DFT results

Formula  Symmetry  Method  Result
BaAg2CuF8  I-4  HSE06 hybrid DFT  maximum absolute local magnetic moment on Cu (atomic-sphere integration) 0.81 Bohr magnetons
YScAu  P-62m  r2SCAN meta-GGA  electronic density of states at the Fermi level N(E$_F$) 0.54 per eV per atom